Calculated properties

Pt-Li compound Pt8Li [I4/mmm], on the lattice of Pt8Cu / GGA-PBEsol / density of states within about 0.2 eV of the Fermi level 1.014 states/eV per atom / shear modulus (Hill average) 98.17 GPa / Young's modulus (Hill average) 259.9 GPa / elastic constant C11 393.4 GPa / elastic constant C12 147.5 GPa / elastic constant C13 199.0 GPa
NbNi2 [Fd-3m], +0.8% biaxial strain in the (001) plane / WC / density of states within about 0.2 eV of the Fermi level 1.700 states/eV per atom
magnesium manganese arsenide (Mg6MnAs2) [P-62m], +1.5% uniaxial strain along [0001] / TPSS / density of states within about 0.2 eV of the Fermi level 0.546 states/eV per atom / spin polarisation near the Fermi level -56.58 % / largest spin moment on one atom 3.596 μB
Zr2Ti2C3 [C2/m] / BLYP / density of states within about 0.2 eV of the Fermi level 0.456 states/eV per atom
PtCu3 [Pm-3m], -1.5% uniaxial strain along [110] / LDA (VWN) / density of states within about 0.2 eV of the Fermi level 0.472 states/eV per atom
TiGa3 [Pm-3m], on the lattice of TiAl3 / HSE03 / density of states within about 0.2 eV of the Fermi level 0.511 states/eV per atom / mean Fermi velocity 5.913 10⁵ m/s
Rh-Au compound Rh5Au [P4/mmm] / r2SCAN-L / density of states within about 0.2 eV of the Fermi level 1.374 states/eV per atom
V-Ni-Pt compound V6Ni3Pt [Amm2], at 12 GPa / OFR2 / density of states within about 0.2 eV of the Fermi level 0.914 states/eV per atom
TaV4Mo [Cmmm] / HSE / density of states within about 0.2 eV of the Fermi level 0.870 states/eV per atom
Mg2Sc2Li [I4/mmm], +2% biaxial strain in the (100) plane / r²SCAN (remark: doubtful: the average over energy may be far from the value at the Fermi level itself, and can even change the other way) / density of states within about 0.2 eV of the Fermi level 0.914 states/eV per atom
NbMoW5 [Cm] / GGA-PBEsol (remark: doubtful: it relaxed to a cell whose proportions differ from the given one's by over 8%) / density of states within about 0.2 eV of the Fermi level 0.416 states/eV per atom
L21 MnCo2Sn / LDA / density of states within about 0.2 eV of the Fermi level 0.349 states/eV per atom / mean Fermi velocity 5.092 10⁵ m/s / spin polarisation near the Fermi level 76.69 % / largest spin moment on one atom 3.104 μB [measured: ordered moment 3.6 μB (L2_1, for Mn)]